rSCAN run on rhombohedral GaTi2N [No. 160] finished: density of states N(E) averaged over approximately EF ± 0.2 eV = 0.441 states/eV per atom, mean Fermi speed = 3.637 10⁵ m/s
LDA run on HfSnSe2Te2 [P-3m1], -3.6% uniaxial strain along [0001] finished: density of states N(E) averaged over approximately EF ± 0.2 eV = 0.192 states/eV per atom
HSE12s+SOC run on hexagonal V4C2AsSe [No. 187] finished: density of states N(E) averaged over approximately EF ± 0.2 eV = 0.448 states/eV per atom
LDA run on Ag2GeSiTe4 [Fmm2] finished: density of states N(E) averaged over approximately EF ± 0.2 eV = 0.061 states/eV per atom